Compound	Case	Method	Remark	Mean energy of formation per adsorbate from CH4(g) and H2(g) at 7.1 per nm² [eV]
layer of adsorbed CH3C on the Al/Cu-terminated (101) facet of θ-CuAl2	in-plane cell area 1.41 nm²	RPBE//rev-vdW-DF2	not checked against measurements; the surface itself rearranges; at best metastable in rev-vdW-DF2	3.05